Simulation summary

The ligand transfer F* + In(CH3)3 → CH3* + InF(CH3)2, which hands CH3 to the added Al atom (originally bonded to 5 F) on α-AlF3 (01-12) surface with one additional AlF3 unit on it (1.92 nm² supercell) was studied in r2SCAN+rVV10 (remark: the saddle covers only part of the step), where its carbon-aluminum distance in the transition-state geometry, for the bond that forms equals 2.56 Å, its indium-fluorine distance in the transition-state geometry, for the bond that forms equals 2.33 Å, its In-C separation at the saddle point (bond broken in the reaction) equals 2.29 Å, its F-Al separation at the saddle point (bond broken in the reaction) equals 1.70 Å and its lower bound on the magnitude of the transition-state imaginary frequency equals 116 1/cm.